With DFT (r2SCAN), we obtain for orthorhombic NaCuThS$_{3}$ (space group Cmcm) an electron mass (along a) of 0.90 m_e, an electron mass (along b) of 1.1 m_e and an electron mass (along c) of 2.3 m_e.